Crystal; Symmetry; Case; Theory; Remark; Result
Ta3Ru3AgAl; Pmm2; -; HSE06; -; atomic volume 16 Å^3/atom
Rh4Ni3; Cm, monoclinic; under 7.5 GPa pressure; r2SCAN; -; "a 8.234 Å; lattice parameter b 3.640 Å; unit-cell parameter c 5.771 Å; density 11.39 g cm⁻³; average nearest-neighbour interatomic distance 2.534 Å; shortest Ni–neighbor distance in the first coordination shell 2.510 Å"
CdCl2; -; sheet; LDA; -; ionization potential 8.1 eV
Rb4KNaLi2Te4; I-42m, tetragonal; -; PBEsol; -; lowest Γ-point phonon frequency excluding acoustic modes (imaginary reported as negative) 30.65 1/cm
RbAs4N3O6; P6/mmm; on the lattice of KAs4N3O6; HSE06+BSE; -; "ground-state direct-exciton binding energy 1.280 eV; reflectivity R(λ = 589 nm) 11.42 %; optical constant n at 589 nm 2.021"
Ti2FePd9; P4/mmm, tetragonal; +3% [001]/[100] shear strain; HSE06; doubtful: the cell isn't fully relaxed; calculated bandgap 0.0 eV
Au2AgIn; I4/mmm, tetragonal; -; r2SCAN; doubtful; mean Fermi speed 13.15 10⁵ m/s
Ti3S5; C2/c, monoclinic; -; MACE-MPA-0 (machine-learned potential); -; "G_Hill 49.94 GPa; VRH-averaged elastic modulus E 122.3 GPa; Poisson's ratio from the Hill-averaged bulk and shear moduli 0.225; longitudinal sound velocity vl (polycrystalline) 6.367 km/s; polycrystalline shear wave velocity 3.794 km/s; θD^el 475.5 K"